DFT results

* InGaZnO4 (amorphous, quench rate = 270 K/ps), O atom (bonded to 1 In and 3 Zn at 1.93 to 2.16 Å), defect-free, quenched sample 1: r²SCAN with semicore states (remark: such values missed their lab check; a learned potential made the glass) quadrupole coupling C_Q of ¹⁷O -1.07 MHz